Simulation summary

We ran B2GP-PLYP-D3(BJ)//ωB97X-D3(BJ) on the capture of a free electron by vapor-phase GeF3(NH2) with dissociation to GeF3⁻ + NH2 (remark: not checked against measurements) and found that its Eth (thermochemical, 0 K) is 0.13 eV.

When the gas-phase dissociative electron attachment e⁻ + SiH2(PH3) → SiH(PH3) + H⁻ is calculated with B2GP-PLYP-D3(BJ)//ωB97X-D3(BJ) (remark: not checked against measurements), the Eth (thermochemical, 0 K) is 2.61 eV.

When the gas-phase ion-pair formation e⁻ + HfCpCl2 → HfCpCl⁺ + Cl⁻ + e⁻ is calculated with ωB97M-V//ωB97X-D3(BJ) (remark: not checked against measurements), the Eth (thermochemical, 0 K) is 8.15 eV.

When the CH2OH⁺ + CH2OH⁻ channel in electron-impact dissociation of gas-phase HOCH2CH2OH (parent molecule: ethylene glycol) is calculated with B2GP-PLYP-D3(BJ)//ωB97X-D3(BJ) (remark: not checked against measurements), the Eth (thermochemical, 0 K) is 11.32 eV.